α-cristobalite SiO₂(101) surface with 4.9 single silanol groups per nm², band of the O-H stretch of weakly hydrogen-bonded OH bonded to Si (one mode per cell) at the reacting site before the step O-SiH2I* + H2O → O-SiH2(OH)* + HI (earlier: SiH2I2 binds at O-H and loses I as HI), 1.6 nm² cell
functional: rev-vdW-DF2
average length of the stretching bonds: 0.979 Å

clean Si(001)-(2×1) surface, reaction H2O(g) → OH* + H* (dissociative adsorption) at facing atoms of two dimer rows (bare Si and bare Si), 2.36 nm² cell
functional: transition-state theory on r2SCAN+rVV10
remark: this method missed its lab check on barriers; a state with two lone dangling bonds may have a lower, spin-polarized form
log10 of the first-order rate constant in s⁻¹ for barrier crossing from the adsorbed state at 800 °C: 9.7
log10 of the first-order rate constant in s⁻¹ for barrier crossing from the adsorbed state at 1000 °C: 10.2

the reaction CH2CHCHCH2* → CH2CHCHCH* + H* on Ir(100)
functional: r2SCAN+rVV10//rev-vdW-DF2
remark: the same calculation in rev-vdW-DF2 missed its lab check
transition-state energy relative to the adsorbed reactant: 0.32 eV
energy of the activated complex relative to the reactant in the gas phase: -3.15 eV

the reaction Ir(C2H4)2(Cp)* → Ir(cyclo[CCHCHCHCH])(C2H4)2* + H* on Si-terminated IrSi(011) (axes b < a < c)
functional: r2SCAN+rVV10//rev-vdW-DF2
remark: the same calculation in rev-vdW-DF2 missed its lab check; the barrier may be far too high, as the path may not begin at the reactant's lowest pose
transition-state energy relative to the adsorbed reactant: 1.40 eV

CoTi [Pm-3m], neutral missing Ti atom, reconstructed, with one Co atom moved from its own site to a site of Ti, removed Ti referred to the pure element
functional: r2SCAN+rVV10 on rescaled r2SCAN geometries
remark: not checked against measurements; run without spin, though r2SCAN and PBEsol would make the crystal ferromagnetic; the whole cell distorts around the lone vacancy, so it may depend much on the cell's size
E_f: 1.18 eV

reaction Ru(Me-amd)2* → Ru(CH3NC(CH3)NCH2)(Me-amd)* + H* on Ru(10-15), Me-amd: N,N'-dimethylacetamidinate
functional: rev-vdW-DF2
remark: the barrier may be far too high, as the path may not begin at the reactant's lowest pose
carbon-hydrogen distance in the activated complex (bond being broken): 1.42 Å
magnitude of the imaginary frequency at the transition state in the rigid-slab approximation: 917 cm^-1
Bader charge on the adsorbate in the transition state (net): -0.77 e
zero-point vibrational energy correction to the forward reaction barrier: -0.16 eV

S substituting for Co at the (112)[1-10] Σ3 symmetric tilt grain boundary in fluorite-type CoSi₂, substituting for Co 1.2 Å from the boundary plane, one solute atom per 1.04 nm²
functional: DFT-r2SCAN
remark: not checked against measurements
segregation energy relative to a substitutional site in bulk CoSi₂ (negative = favorable segregation): 0.12 eV

ferroelectric orthorhombic HfO₂, Ti-Si pair (Ti_Hf–Si_Hf), in its lowest form at each charge
functional: DFT-HSE06
remark: the spin is unsure; not checked against measurements
ΔE_f (q = -2, E_F = E_VBM) at a hydrostatic volume change ΔV/V_0 = -1.5%: 67 meV
ΔE_f (q = -2, E_F = E_VBM) at a hydrostatic volume change ΔV/V_0 = +1.5%: -84 meV
formation energy at -2% (001) biaxial strain relative to the unstrained crystal, charge state -2, Fermi level at the valence band maximum: 7 meV
formation energy at +2% (001) biaxial strain relative to the unstrained crystal, charge state -2, Fermi level at the valence band maximum: -248 meV
ΔE_f (q = -2, E_F = E_VBM) at -1% strain under uniaxial stress along [100]: -25 meV
ΔE_f (q = -2, E_F = E_VBM) at +1% strain under uniaxial stress along [100]: 10 meV

amorphous oxide of In and Zn in the atomic ratio 2:1, O atom (bonded to 3 In and 1 Zn; 3.75 Å from the defect) at interstitial H (charge -1; as a hydroxyl; nearest metals In at 2.4 Å, In at 2.7 Å, In at 2.7 Å, In at 2.8 Å and Zn at 2.8 Å)
functional: LAK on r2SCAN geometries
remark: such values missed their lab check; a learned potential made the glass; the structure isn't a minimum in HSE06; it may ionize in a larger cell; metals trap two of the electrons, and in HSE06 such forms are almost never as stable as charge +1
electric quadrupole coupling constant C_Q of the O-17 nucleus: 1.50 MHz

GaAs, Ga-Ga pair (Ga_As–Ga_As), charge -1, spin 1/2, about C1 symmetry, nucleus: As with 4 Ga at 2.44 to 2.47 Å, 3.93 Å from the atom with the most spin
functional: PBEsol on HSE06 geometries
remark: sensitive to the k-mesh; the isotropic part lacks core polarization; in a test radical the isotropic part was over 25% off the all-electron value
isotropic hyperfine coupling to arsenic-75: 55.3 MHz
⁷⁵As anisotropic hyperfine constant b (A∥ = a + 2b): 24.5 MHz

H-terminated Ge(001)-(2×1), reaction BH3(g) + H* → BH2* + H2(g) (exchange with a surface group; the two bonds swap partners) at a surface Sn atom next to Ge, 2.56 nm² cell
functional: rev-vdW-DF2//r2SCAN+rVV10
remark: not checked against measurements
adsorption energy before reaction (negative if bound): -0.98 eV
E(separated products) − E(separated reactants): -0.07 eV
reaction energy from separated reactants to adsorbed products, before desorption: -0.08 eV
desorption energy of the gas-phase product: 0.01 eV

rhombohedral BaTiO₃, Ir replacing Ti, in the growth that favours it most, with chemical potentials relative to the elements of 0 eV for Ir and -7.78 eV for Ti
functional: r2SCAN with HSE06 band edges
remark: not checked against measurements
formation energy ΔE_f with the Fermi level at the center of the bandgap: 0.28 eV

gas-phase addition of GeH₄ to RuO₄ to form RuO₂(GeH₃O)(OH)
functional: PBE0-D3(BJ)//ωB97X-D3(BJ)
remark: not checked against measurements
enthalpy change from reactants to products at 298 K: -251.5 kJ/mol

inward diffusion of F at the Mo(100) surface, the most weakly bound atom of an adsorbed layer of 10.1 F atoms/nm² (8 per cell), with the others left on the surface, from its most stable site up to 2.15 Å deep to that 2.15 to 4.3 Å deep
functional: rev-vdW-DF2
remark: not checked against measurements; not the effective barrier, as the route passes a lower minimum that would trap the atom
energy of the saddle point relative to the starting site, without zero-point energy: 1.25 eV

amorphous multicomponent oxide with In, Ga and Zn cations in a mole ratio of 1:1:2, Ga atom (bonded to 4 O; 2.33 Å from the defect) at interstitial H (charge -1; as a hydroxyl; nearest metals Ga at 2.3 Å, Ga at 2.4 Å, In at 2.8 Å, In at 2.8 Å and Zn at 2.9 Å)
functional: HSE06 on r2SCAN geometries
remark: such values missed their lab check; a learned potential made the glass; it may ionize in a larger cell; metals trap two of the electrons, and in HSE06 such forms are almost never as stable as charge +1; includes a lasting rearrangement of the glass
⁷¹Ga quadrupolar coupling constant C_Q: -10.8 MHz

Al2O3 on 4H-SiC(0001), O atom (bonded to 2 Al at 1.74 to 1.79 Å with an angle of 116°; 3.2 Å from the defect's centre; 3.1 Å into the amorphous Al2O3 from the interface at the Si face (0001) of 4H-SiC) at an O vacancy (charge 0; 2.9 Å into the amorphous Al2O3 from the interface at the Si face (0001) of 4H-SiC) in a stack
functional: PBEsol ΔSCF on HSE06 geometries
remark: atoms' shifts narrowly missed their lab check; one small model of the interface
O 1s CLS vs. mean BE inside defect-free a-Al₂O₃: -1.37 eV
initial-state contribution to the O 1s core-level shift relative to the mean line position inside defect-free amorphous Al₂O₃: -0.80 eV
ΔBE(O 1s), final-state component, w.r.t. avg. BE inside defect-free a-Al₂O₃: -0.57 eV

the reaction SiCl3I* → SiCl3* + I* on Ni/Si-terminated NiSi(010) (axes b < a < c)
functional: rev-vdW-DF2
remark: this method missed its lab check
transition-state energy relative to the adsorbed reactant: 0.29 eV
energy of the activated complex relative to the reactant in the gas phase: -0.34 eV

FeCl₂ in its bulk form [C2/m], etch reaction FeCl2(s) + NH3(g) → FeCl2(NH3)(g)
functional: rev-vdW-DF2//r2SCAN+rVV10
remark: only r2SCAN+rVV10 has a lab check's verdict
energy change of the overall reaction per etched atom: 0.71 eV

IrO2 [P42/mnm], Pd migration by the vacancy mechanism, on Ir's site, paired with a vacancy of Ir
functional: RPBE on r2SCAN geometries
remark: not checked against measurements; a structure wasn't relaxed in its final electronic state; activation energies built on it missed their lab check
diffusion barrier along [110]: 3.88 eV
upper limit on the migration energy for diffusion in all three dimensions: 3.91 eV
E_saddle,max (solute hops) − E_min (solute–vacancy pair): 2.73 eV

reaction Al(C₂H₅)₃* + NiCl₂* → Al(C₂H₅)₃Cl* + NiCl* on the Al-terminated NiAl(100) surface
functional: harmonic transition-state theory on optB88-vdW//rev-vdW-DF2
remark: the same calculation in rev-vdW-DF2 missed its lab check on barriers; close to its periodic image, so may depend on the cell's size; the barrier may be far too high, as the path may not begin at the reactant's lowest pose; only an estimate, as no saddle converged
log10 of the site-normalized forward rate constant in s⁻¹ at unit coverages, 200 °C: 8.1
log10 of the site-normalized forward rate constant in s⁻¹ at unit coverages, 300 °C: 8.8
log10 of the site-normalized forward rate constant in s⁻¹ at unit coverages, 400 °C: 9.3
300 °C reverse rate constant per site at unit coverages, log10(k/s⁻¹): 7.4

1L-Ga₂Se₃ (α-In₂Se₃ type), at -2% biaxial strain, in a form with sixfold metals and the middle anion off-centre, on the polar form's lattice
functional: DFT (LDA)
remark: not checked against measurements; the gap closes away from the polar form, so it's sensitive to the k-mesh
energy measured from that of the polar configuration: 80.60 meV per 5-atom cell

NbBr₅* scission to NbBr₄* + Br* on Si-terminated NbSi₂ (10-12) precovered by 6.5 Br nm⁻², 1.53 nm² cell
functional: harmonic transition-state theory on optB88-vdW//rev-vdW-DF2
remark: the same calculation in rev-vdW-DF2 missed its lab check on clean surfaces' barriers; the surface itself rearranges; the barrier may be far too high, as the top wasn't joined to the reactant; no saddle, as the path falls straight to the products; may be too fast, as any rise to the separated fragments isn't counted
log10 of the rate constant of the forward reaction in s⁻¹ at 200 °C: 7.6
log10 of the rate constant of the forward reaction in s⁻¹ at 300 °C: 8.5
log10 of the rate constant of the forward reaction in s⁻¹ at 400 °C: 9.1

(111) face of TiN with NH filling all positions of the missing next nitrogen layer, F atom (bonded to Hf; accepting an H bond from N; one of 4 alike) of intact adsorbed HfF4, coverage 1.08 per nm²
functional: RPBE ΔSCF on r2SCAN+rVV10 geometries
remark: its lab check passed, but had no case like this; an idealized termination
F 1s binding energy (referenced to the Fermi level, calibrated to one measured line): 683.61 eV

the reactant complex of the gas-phase ligand exchange SnCl2 + SiH(CH3)3 → SnHCl + SiCl(CH3)3, singlet
functional: PBE0-D3(BJ)//ωB97X-D3(BJ)
remark: not checked against measurements
relative enthalpy at 298 K (vs. separated reactants): -41.5 kJ/mol

pre-reaction complex of the gas-phase protolysis TaF₅ + CH₃SH → Ta(CH₃S)F₄ + HF, singlet
functional: ωB97X-D3(BJ)
Ta-F bond length (bond that breaks during the reaction): 1.89 Å
Mayer bond order of the reaction's scissile Ta–F bond: 1.00
H-S bond length (bond that breaks during the reaction): 1.34 Å
Mayer bond order of the reaction's scissile H–S bond: 0.95
r_Ta–S (bond formed during the reaction): 2.70 Å
Ta-S Mayer bond order (bond formed by the reaction): 0.45

4H-SiC [P6₃mc], Au replacing Si, 4H polytype, charge +1, spin 1, on the hexagonal site of Si, about Cs symmetry, nucleus: C with 4 Si at 1.88 to 1.89 Å, 2.92 Å from the atom with the most spin
functional: r2SCAN on HSE06 geometries
remark: the ground state is unsure
net spin within the atom's Voronoi cell: 0.033 electrons

gaseous GeMe(OH), name: hydroxo(methyl)germanium
functional: binary-encounter-Bethe (BEB) theory on G0W0 levels//ωB97X-D3(BJ)
remark: this method missed its lab check
maximum of the total ionization cross section σ_ion(E) for electron collisions: 9.01 Å²

breaking of the Si-O bond of Si(OH)₃-OH with HF as the aqueous etchant, 6 further explicit waters, etchant at 1 mol/L, associative path
functional: B3LYP-D4/C-PCM
remark: this method missed its lab check
free energy rise between the two structures that determine the ωB97M-V barrier (25 °C): 55.2 kJ/mol

homogeneous gas reaction RhH(CO)₄ + CF₃ → Rh(CO)₄ + CHF₃ (abstraction route)
functional: transition-state theory with Eckart tunneling on ωB97M-V//ωB97X-D3(BJ)
remark: not checked against measurements; overstated, as the saddle lies below the reactants
log10 of the reaction efficiency k/k_coll at 100 °C in the high-pressure limit: -4.1
log10 of the reaction efficiency k/k_coll at 200 °C in the high-pressure limit: -4.2
log10 of the reaction efficiency k/k_coll at 300 °C in the high-pressure limit: -4.4
log10 of the reaction efficiency k/k_coll at 400 °C in the high-pressure limit: -4.4

the Σ99 (771)[1-10] symmetric tilt grain boundary in rock-salt MgO
functional: DFT-HSE06
remark: not checked against measurements; a lower structure may exist; the work of separation may be too high; may not be converged; may depend on the cell's size
work of separation into two free surfaces: 2.01 J/m^2

Ti at the coincidence interface of Mo(110) with Ti(0001), one solute atom per 1.05 nm², matched at 15:14 surface cells, rotated by 0.4°, Ti strained by 1.4% and -0.6%
functional: DFT-r2SCAN
remark: not checked against measurements; an idealized interface, with no sites tried inside the Ti; the partner has distorted; a lower, rearranged form isn't counted; the host has moments that may be an artifact
ΔE_seg at the Ti fracture surface, referenced to the substitutional solute in bulk Mo (< 0 favors segregation): 1.54 eV

N₂O adsorbed on the hydroxylated (110) surface of rutile SnO₂ carrying 4.7 terminal and 4.7 bridging OH per nm², coverage 0.78 per nm², intact
functional: r2SCAN+rVV10
shortest nonbonded O···H distance between adsorbate O and surface H: 2.36 Å
largest Δd(N-O) on adsorption: 0.002 Å
largest adsorption-induced change in N-N bond length: -0.002 Å